DFT results

H-terminated Si(001)-(2×1) slab with both in-plane lattice constants changed by +1.5%, neutral Sb atom on Si's site, 2.44 nm² surface cell by r2SCAN+rVV10 (remark: a state is metallic, and so sensitive to the k-mesh) → Hirshfeld charge of the Sb atom (in the third atomic layer (between the dimer rows)) 0.14 e, Hirshfeld charge of the Sb atom (in the third atomic layer (under a dimer row)) 0.13 e, Hirshfeld charge of the Sb atom (in the fourth atomic layer (between the dimer rows)) 0.14 e, Hirshfeld charge of the Sb atom (in the fourth atomic layer (under a dimer row)) 0.13 e, Hirshfeld charge of the Sb atom (in the sixth atomic layer) 0.14 e, Hirshfeld charge of the Sb atom (in the ninth atomic layer) 0.14 e